We ran RPBE-D3//r²SCAN+rVV10 on adsorbed AlCl3 on hydroxylated alpha-Al2O3(0001), 15.3 bridging OH/nm² (coverage 0.73 per nm², intact) (remark: not checked against measurements) and found that its adsorption energy with respect to 1/2 Al2Cl6(g) is -1.79 eV. We ran rev-vdW-DF2 on r²SCAN+rVV10 geometries on one NO molecule on free-standing pristine hexagonal bilayer SiO2 (remark: r2SCAN+rVV10 missed its lab check on the few such cases measured) and found that its adsorption energy (in its physisorption well on the way out, negative if bound) is -0.115 eV, its adsorption energy (in its physisorption well on the way in, negative if bound) is -0.088 eV and its energy at the in-pore minimum relative to the free gas is -0.041 eV. We ran rev-vdW-DF2//r²SCAN+rVV10 on AlMe2Cl adsorbed on amorphous InGaZnO4 with 6.9 OH per nm² (coverage 0.86 per nm², intact) (remark: not checked against measurements; one small patch, and a learned potential made the glass; the surface is metastable, as it has a lower form; a bond of the surface opens) and found that its adsorption energy with respect to 1/2 (AlMe2Cl)2(g) is -1.32 eV. We ran r²SCAN+rVV10 on rescaled rev-vdW-DF2 geometries on the H adatom on Pd(100) (1.6 H atoms/nm², most stable site) (remark: the same calculation in rev-vdW-DF2 missed its lab check on pure metals) and found that its E_ads(H) vs. ½ H2(g) (exothermic if < 0) is -0.58 eV. When one Ne atom on free-standing pristine monolayer 1T-HfS2 is calculated with RPBE-D3(0) on r²SCAN+rVV10 geometries (remark: r2SCAN+rVV10 missed its lab check on the few such cases measured), the energy of physisorption (negative if energetically favourable) is -0.038 eV. When adsorbed BH3 on the NH-terminated TiN(111) surface, with NH groups occupying all of the next N positions (coverage 1.08 per nm², intact) is calculated with vdW-DF2 (remark: not checked against measurements; an idealized termination; a bond of the surface opens), the adsorption energy with respect to 1/2 B2H6(g) is 0.02 eV. When one Ne atom on free-standing graphene with a six-atom hole (one ring) whose 6 rim atoms each carry one H is calculated with HSE06-D3(BJ) on r²SCAN+rVV10 geometries (remark: r2SCAN+rVV10 missed its lab check on the few such cases measured), the energy of physisorption (negative if energetically favourable) is -0.038 eV. We ran BEEF-vdW on rescaled rev-vdW-DF2 geometries on atomic F on the stepped Mo(321) surface (1.8 F atoms/nm², most stable site) (remark: the same calculation in rev-vdW-DF2 missed its lab check on pure metals) and found that its adsorption energy (F taken from gaseous HF minus ½ H2, negative if exothermic) is -1.93 eV. When AlCl3 adsorbed on amorphous Si3N4 with 4.3 F and 4.3 NH per nm² (coverage 0.86 per nm², intact) is calculated with rev-vdW-DF2//r²SCAN+rVV10 (remark: not checked against measurements; one small patch, and a learned potential made the glass; the surface is metastable, as it has a lower form), the adsorption energy with respect to 1/2 Al2Cl6(g) is -0.92 eV. We ran rev-vdW-DF2 on the N adatom on the Si-terminated NiSi2(111) surface (2.0 N atoms/nm², most stable site) (remark: this method missed its lab check on pure metals) and found that its E_ad of N with μ_N = E(NH3) − (3/2) E(H2) (gas-phase molecules, negative if exothermic) is 1.41 eV. When AlCl3 on the bare Ge(111) (2×2) adatom–rest-atom surface (coverage 0.60 per nm², intact) is calculated with RPBE-D3//r²SCAN+rVV10 (remark: the same calculation in r2SCAN+rVV10 missed its lab check), the adsorption energy with respect to 1/2 Al2Cl6(g) is -0.93 eV. We ran HSE06-D3(BJ) on r²SCAN+rVV10 geometries on one HCl molecule on free-standing graphene with a six-atom hole (one ring) whose 6 rim atoms are replaced by N (remark: r2SCAN+rVV10 missed its lab check on the few such cases measured) and found that its energy of physisorption (negative if energetically favourable) is -0.480 eV. When AlMe3 adsorbed on Si(100)-(2×1), with one OH and one H on each dimer, and every OH on the same side of the row (coverage 0.85 per nm², intact) is calculated with r²SCAN+rVV10 (remark: not checked against measurements; at best metastable, as a reacted form is lower in r2SCAN+rVV10), the adsorption energy with respect to half a free trimethylaluminum dimer is -0.74 eV. When one N2 molecule on free-standing pristine monolayer 1H-MoS2 is calculated with RPBE-D3(0) on r²SCAN+rVV10 geometries (remark: r2SCAN+rVV10 missed its lab check on the few such cases measured), the energy of physisorption (negative if energetically favourable) is -0.110 eV. When BH3 on p(2×2)-O/Ir(111), 0.25 ML O in fcc hollows (coverage 0.98 per nm², intact) is calculated with RPBE (remark: not checked against measurements; at best metastable, as a reacted form is lower in r2SCAN+rVV10), the adsorption energy with respect to 1/2 B2H6(g) is -0.16 eV. We ran r²SCAN+rVV10 on Me2AlCl on bare In0.5Ga0.5As(110) (coverage 0.69 per nm², intact) (remark: this method missed its lab check; the alloy is an ordered stand-in) and found that its adsorption energy with respect to 1/2 (AlMe2Cl)2(g) is -0.96 eV. When the reaction GaCl(g) → GaCl* (adsorption of a growth species) on clean InN(11-20) (1.40 nm² cell) is calculated with r²SCAN+rVV10 (remark: not checked against measurements), the E_ads (negative for exothermic adsorption) is -2.44 eV. When the C adatom on the Al-terminated RuAl(100) surface (1.4 C atoms/nm², most stable site) is calculated with rev-vdW-DF2 (remark: this method missed its lab check on pure metals), the reaction energy ΔE for CH4(g) + * → C* + 2 H2(g) (negative if exothermic) is 2.44 eV. When N_ad on NiSi(111) (mixed Ni/Si termination) (axes b < a < c, 1.3 N atoms/nm², most stable site) is calculated with RPBE on rescaled rev-vdW-DF2 geometries (remark: the same calculation in rev-vdW-DF2 missed its lab check on pure metals), the E_ad of N with μ_N = E(NH3) − (3/2) E(H2) (gas-phase molecules, negative if exothermic) is 0.49 eV. We ran rev-vdW-DF2//r²SCAN+rVV10 on the reaction GaCH3(g) → GaCH3* (adsorption of a growth species) on clean InP(001)-(2×4) in the mixed-dimer model (2.77 nm² cell) (remark: not checked against measurements; a bond of the slab itself opens) and found that its E_ads (negative for exothermic adsorption) is -1.48 eV. We ran rev-vdW-DF2 on AlCl3 adsorbed on bare W(110) (coverage 0.88 per nm², intact) (remark: the same calculation in r2SCAN+rVV10 missed its lab check; at best metastable, as a reacted form is lower in r2SCAN+rVV10) and found that its adsorption energy with respect to 1/2 Al2Cl6(g) is -1.82 eV. When AlMe3 adsorbed on amorphous HfO2 with 6.7 OH per nm² (coverage 0.84 per nm², intact) is calculated with rev-vdW-DF2//r²SCAN+rVV10 (remark: not checked against measurements; one small patch, and a learned potential made the glass; a bond of the surface opens), the adsorption energy with respect to half a free trimethylaluminum dimer is -1.01 eV. We ran HSE06-D3(BJ) on r²SCAN+rVV10 geometries on one CO molecule on free-standing monolayer h-BN with a triangular nine-atom hole (six B and three N) whose 9 rim atoms each carry one H (remark: r2SCAN+rVV10 missed its lab check on the few such cases measured) and found that its adsorption energy (in its physisorption well on the way in, negative if bound) is -0.194 eV, its energy at the in-pore minimum relative to the free gas is -0.194 eV and its adsorption energy (in its physisorption well on the way out, negative if bound) is -0.126 eV. When AlMe2Cl adsorbed on 4H-SiC(0001), with one OH on each top Si atom (coverage 1.02 per nm², intact) is calculated with RPBE-D3//r²SCAN+rVV10 (remark: not checked against measurements; an idealized termination), the adsorption energy with respect to 1/2 (AlMe2Cl)2(g) is -0.18 eV. We ran RPBE//r²SCAN+rVV10 on the reaction GaCH3(g) → GaCH3* (adsorption of a growth species) on unpassivated clean AlAs(110) surface (1.36 nm² cell) (remark: not checked against measurements) and found that its E_ads (negative for exothermic adsorption) is -1.22 eV. When the N adatom on the Si-terminated TaSi2(10-12) surface (1.0 N atoms/nm², most stable site) is calculated with rev-vdW-DF2 (remark: this method missed its lab check on pure metals), the E_ad of N with μ_N = E(NH3) − (3/2) E(H2) (gas-phase molecules, negative if exothermic) is -0.56 eV. We ran rev-vdW-DF2 on atomic H on the Si-terminated MnP-type RhSi(011) surface (axes b < a < c, 1.3 H atoms/nm², most stable site) (remark: this method missed its lab check on pure metals) and found that its E_ads(H) vs. ½ H2(g) (exothermic if < 0) is -0.28 eV. We ran HSE06-D3//r²SCAN+rVV10 on AlCl3 adsorption on AlN(10-10) bearing Al–OH and N–H terminations, one per top atom (coverage 1.08 per nm², intact) (remark: not checked against measurements; the surface is metastable, as it has a lower form; a bond of the surface opens) and found that its adsorption energy with respect to 1/2 Al2Cl6(g) is -1.68 eV. When AlMe2Cl adsorbed on fluorinated wurtzite ZnO(0001), with 5.6 bridging F per nm² (coverage 0.92 per nm², intact) is calculated with rev-vdW-DF2//r²SCAN+rVV10 (remark: not checked against measurements; the slab has an unscreened polarization field; at best metastable, as a reacted form is lower in r2SCAN+rVV10; a bond of the surface opens), the adsorption energy with respect to 1/2 (AlMe2Cl)2(g) is -1.55 eV. When atomic P on the Al-terminated θ-CuAl2(001) surface (1.4 P atoms/nm², most stable site) is calculated with BEEF-vdW on rescaled rev-vdW-DF2 geometries (remark: the same calculation in rev-vdW-DF2 missed its lab check on pure metals), the E_ad of P with μ_P = E(PH3) − (3/2) E(H2) (gas-phase molecules, negative if exothermic) is -1.41 eV. When atomic S on the Si-terminated tetragonal MoSi2(112) surface (1.2 S atoms/nm², most stable site) is calculated with rev-vdW-DF2 (remark: this method missed its lab check on pure metals), the adsorption energy of S relative to H2S(g) − H2(g) (negative = exothermic) is -1.39 eV. When the reaction GaCl(g) → GaCl* (adsorption of a growth species) on unpassivated clean GaN(11-20) surface (1.14 nm² cell) is calculated with rev-vdW-DF2//r²SCAN+rVV10 (remark: not checked against measurements), the E_ads (negative for exothermic adsorption) is -1.69 eV.